First-principles data

| Formula | Symmetry | Case | Method | Result |
|---|---|---|---|---|
| Sr2CaMgCu4Sb4 | C2/m | -1% biaxial strain in the (001) plane | HSE06 | N(E) within ~0.4 eV of EF 0.054 states/eV per atom |
| Sc2TiN3 | Cmmm | - | TM | N(E) within ~0.4 eV of EF 0.218 states/eV per atom |
| MnNi5Cu6 | Immm | P = 9 GPa | PBEsol | N(E) within ~0.4 eV of EF 0.969 states/eV per atom; near-EF spin polarization -12.54 %; maximum local spin moment 3.263 Bohr magnetons |
| Ti3GeN2 | P63/mmc | - | MS0 | N(E) within ~0.4 eV of EF 0.430 states/eV per atom |
| ordered ZrPtSe2.5Te1.5 | P3m1 | +2.4% biaxial strain parallel to (0001) | rev-vdW-DF2 | N(E) within ~0.4 eV of EF 0.377 states/eV per atom; strain energy per atom 10.95 meV per atom; average in-plane normal stress (+ tensile, − compressive) 2.904 GPa |
| FeCuSn | Cmcm | - | HSEsol | N(E) within ~0.4 eV of EF 0.245 states/eV per atom; maximum local spin moment 2.879 Bohr magnetons |
| Ti10B5CSi4 | Pm | uniaxial strain ε = +0.5% along [100] | r²SCAN+D3(BJ) | N(E) within ~0.4 eV of EF 0.434 states/eV per atom; strain energy per atom 0.117 meV per atom; σ_uniaxial (tensile > 0) 0.853 GPa |
| Nb4VB6 | Cmmm | - | SOGGA11 | N(E) within ~0.4 eV of EF 0.356 states/eV per atom |
| ordered Ga2Sb1.5As3.5 | R3 | using the Ga4Al3As7 cell parameters | r2SCAN | N(E) within ~0.4 eV of EF 0.340 states/eV per atom |
| Ca2Sc3Se6 | C2/m | using the Ca2Sc3S6 cell parameters | PBEsol | N(E) within ~0.4 eV of EF 0.246 states/eV per atom; Hill-averaged shear modulus GH 49.04 GPa; modulus of elasticity (Hill average) 124.8 GPa; Poisson's ratio (Hill) 0.272; polycrystalline longitudinal sound velocity 5.582 km/s; transverse sound velocity vt of the polycrystalline aggregate 3.123 km/s |
| NbTe2 | P63/mmc | +1% biaxial strain in the (0001) plane | r²SCAN+D3(BJ) | N(E) within ~0.4 eV of EF 0.645 states/eV per atom; strain energy per atom 1.877 meV per atom; average in-plane normal stress (+ tensile, − compressive) 1.275 GPa |
| CoCu11 | C2/m | +4.5% (010) biaxial strain, out-of-plane dimension fixed | HSE06 | N(E) within ~0.4 eV of EF 0.244 states/eV per atom; near-EF spin polarization -4.72 %; maximum local spin moment 2.030 Bohr magnetons |
| Ta2IrNi8 | C2/m | +1.5% biaxial strain in the (001) plane | r2SCAN | N(E) within ~0.4 eV of EF 0.981 states/eV per atom; strain energy per atom 6.139 meV per atom; average in-plane normal stress (+ tensile, − compressive) 5.332 GPa |
| Ta12RhAuSb2 | Pmm2 | - | MS-B86bl | N(E) within ~0.4 eV of EF 0.809 states/eV per atom |
| Ag2SbF8 | C2/m | - | HSE06+D3(BJ) | N(E) within ~0.4 eV of EF 0.170 states/eV per atom |
| indium(III) antimonide | Cmcm | - | HSE06 | N(E) within ~0.4 eV of EF 0.322 states/eV per atom |